Calculated properties

hybrid DFT (HSE06) gives interstitial Br diffusion in CuAu-I ordered InGaAs₂ (an ordered alloy, path: the lowest for long-range travel within one plane, charge +1) (remark: not checked against measurements) a migration energy of 1.22 eV. DFT (r2SCAN) predicts that Zn diffusing by the vacancy mechanism in NbC (space group #225) (on the C sublattice, in a pair with one C vacancy) (remark: not checked against measurements; activation energies built on it missed their lab check) has a migration barrier in all three dimensions of 2.58 eV and an E_saddle,max (solute hops) − E_min (solute–vacancy pair) of 2.50 eV. optB86b-vdW on r²SCAN geometries predicts that interstitial Fe diffusion in Ti₂CN (space group #141) (atomically ordered alloy) (remark: not checked against measurements) has an activation energy for migration in the [100] direction of 0.28 eV, a migration barrier in all three dimensions of 0.94 eV and a formation energy of the highest transition state for Fe migration, referenced to bulk Fe of 6.14 eV. hybrid DFT (HSE06) predicts that Be-vacancy-assisted migration of Be-site In in wurtzite BeO (space group #186) (path: the lowest for long-range travel within one plane, charge -1) (remark: not checked against measurements) has a migration energy of 2.16 eV. PBEsol on r²SCAN geometries predicts that interstitial Ti diffusion in Pd₂Si (space group #189) (remark: not checked against measurements) has an activation energy for migration in the [001] direction of 2.60 eV, an upper limit on the migration energy for diffusion in all three dimensions of 3.77 eV and a formation energy of the highest transition state for Ti migration, referenced to bulk Ti of 2.82 eV. DFT (r2SCAN) gives Bi diffusing by the vacancy mechanism in CuAl₂ (space group #140) (on the Al sublattice, in a pair with one Al vacancy) (remark: not checked against measurements; an upper bound; activation energies built on it missed their lab check) an activation energy for migration in the [001] direction of 1.10 eV, an upper bound on the migration barrier within the (110) plane of 1.23 eV, an upper limit on the migration energy for diffusion in all three dimensions of 1.31 eV and an E_saddle,max (solute hops) − E_min (solute–vacancy pair) of 0.81 eV. DFT (r2SCAN) predicts that Ir diffusing by the vacancy mechanism in CoSi₂ (space group #225) (on the Co sublattice, in a pair with one Co vacancy) (remark: not checked against measurements; an upper bound; activation energies built on it missed their lab check) has a migration barrier in all three dimensions of 2.43 eV and an E_saddle,max (solute hops) − E_min (solute–vacancy pair) of 1.85 eV. DFT-PBEsol predicts that diffusion of the pair of substitutional Mg and a vacancy on Ru sites in bulk CsCl-type RuAl (remark: not checked against measurements) has an E_m of 2.45 eV.